formula, space group, theory, remark, top optical phonon [cm-1]
RuCu2Al3, P-3m1, SevenNet-l3i5 (machine-learned potential), without LO-TO splitting, 297
Cs2UO4, I4/mmm, r2SCAN, without LO-TO splitting, 668
Ta11Cr, Cmmm, MACE-MPA-0 (machine-learned potential), without LO-TO splitting, 187
TaNi7, I4/mmm, PET-OMat-S (machine-learned potential), without LO-TO splitting, 262
LuAg5, C2/m, HSE06, without LO-TO splitting, 140
K5H4Br, R-3m, PBEsol, without LO-TO splitting, 735
Au2N2C2SO, Pm, r2SCAN+D3(BJ), without LO-TO splitting, 2295
CaMgAg2Al2, P-3m1, SevenNet-0 (machine-learned potential), doubtful: it relaxed to a cell whose proportions differ from the given one's by over 8%; without LO-TO splitting, 245
Cs2RbLaF6, Fm-3m, PBEsol, without LO-TO splitting, 466
Hf2Co3Ge, P63/mmc, SevenNet-0 (machine-learned potential), without LO-TO splitting, 298
NaGaP, C2/m, PET-OMat-S (machine-learned potential), without LO-TO splitting, 307
CdNi2Al, P4/mmm, PBEsol, without LO-TO splitting, 324
Mg3ZnSe2Te2, Pmm2, PET-OMAD-S (machine-learned potential), without LO-TO splitting, 284
MgZr4N5, I4/m, PBEsol, without LO-TO splitting, 546
ZrCo6Ge4Si2, P-6m2, PET-OMat-S (machine-learned potential), without LO-TO splitting, 393
C20H12As4S4, C2/c, PET-MAD-S 1.6+D3(BJ) (machine-learned potential), without LO-TO splitting, 3214